Q: What does HSE06 give for NaSrInF6 in P312 (on the lattice of NaSrGaF6) (remark: without LO-TO splitting)?
A: The highest zone-center phonon frequency is 532 cm-1.

Q: What does PBEsol give for CaCuMnGe2 in I-4m2 (remark: without LO-TO splitting)?
A: The highest zone-center phonon frequency is 262 cm-1.